Calculated properties

According to a collision-limit estimate on PBE0-D3(BJ), the gas-phase reaction Ti(OMe)3(SMe) → Ti(OMe)3 + SMe (remark: not checked against measurements) has a log10 of an upper bound on the high-pressure rate constant in s⁻¹ (200 °C) of -11.3, a log10 of an upper bound on the high-pressure rate constant in s⁻¹ (300 °C) of -5.9 and a log10 of an upper bound on the high-pressure rate constant in s⁻¹ (400 °C) of -2.2.

At the level of a collision-limit estimate on r2SCAN-D4//PBE0-D3(BJ), the gas-phase reaction WOCl4(NH3) → WOCl4 + NH3 (remark: not checked against measurements) shows a log10 of an upper bound on the high-pressure rate constant in s⁻¹ (200 °C) of 7.4, a log10 of an upper bound on the high-pressure rate constant in s⁻¹ (300 °C) of 9.1 and a log10 of an upper bound on the high-pressure rate constant in s⁻¹ (400 °C) of 10.2.

According to a collision-limit estimate on CCSD(T)//PBE0-D3(BJ), the gas-phase reaction LaCp2(NEtMe) → LaCp2 + NEtMe (remark: not checked against measurements; a large T1 diagnostic) has a log10 of an upper bound on the high-pressure rate constant in s⁻¹ (200 °C) of -17.9, a log10 of an upper bound on the high-pressure rate constant in s⁻¹ (300 °C) of -11.2 and a log10 of an upper bound on the high-pressure rate constant in s⁻¹ (400 °C) of -6.5.

At the level of a collision-limit estimate on CCSD(T)//PBE0-D3(BJ), the gas-phase reaction [ZnMe(OEt)]2 → 2 ZnMe(OEt) (remark: not checked against measurements) shows a log10 of an upper bound on the high-pressure rate constant in s⁻¹ (200 °C) of -0.1, a log10 of an upper bound on the high-pressure rate constant in s⁻¹ (300 °C) of 3.2 and a log10 of an upper bound on the high-pressure rate constant in s⁻¹ (400 °C) of 5.5.

At the level of a collision-limit estimate on ωB97M(2)//PBE0-D3(BJ), the gas-phase reaction Pt(OAc)2 → Pt(OAc) + OAc (remark: not checked against measurements) shows a log10 of an upper bound on the high-pressure rate constant in s⁻¹ (200 °C) of -31.6.

At the level of a collision-limit estimate on ωB97M(2)//PBE0-D3(BJ), the gas-phase reaction TiPhCl3 → TiCl3 + Ph (remark: not checked against measurements) shows a log10 of an upper bound on the high-pressure rate constant in s⁻¹ (200 °C) of -10.3 and a log10 of an upper bound on the high-pressure rate constant in s⁻¹ (400 °C) of -1.6.

According to a collision-limit estimate on ωB97M-V//PBE0-D3(BJ), the gas-phase reaction [ZnMeF]2 → 2 ZnMeF (remark: not checked against measurements) has a log10 of an upper bound on the high-pressure rate constant in s⁻¹ (200 °C) of 4.1, a log10 of an upper bound on the high-pressure rate constant in s⁻¹ (300 °C) of 6.4 and a log10 of an upper bound on the high-pressure rate constant in s⁻¹ (400 °C) of 7.9.

According to a collision-limit estimate on PBE0-D3(BJ), the gas-phase reaction SnCpMe3 → SnCpMe2 + Me (remark: not checked against measurements) has a log10 of an upper bound on the high-pressure rate constant in s⁻¹ (400 °C) of -2.8.

At the level of a collision-limit estimate on r2SCAN-D4//PBE0-D3(BJ), the gas-phase reaction AlMeCl2(AsH3) → AlMeCl2 + AsH3 (remark: not checked against measurements; at the collision or kT/h limit) shows a log10 of an upper bound on the high-pressure rate constant in s⁻¹ (300 °C) of 13.1.

At the level of a collision-limit estimate on ωB97M-V//PBE0-D3(BJ), the gas-phase reaction In(C5Me5) → In + C5Me5 (remark: not checked against measurements; spin-orbit coupling is treated only roughly) shows a log10 of an upper bound on the high-pressure rate constant in s⁻¹ (200 °C) of -13.1, a log10 of an upper bound on the high-pressure rate constant in s⁻¹ (300 °C) of -7.9 and a log10 of an upper bound on the high-pressure rate constant in s⁻¹ (400 °C) of -4.3.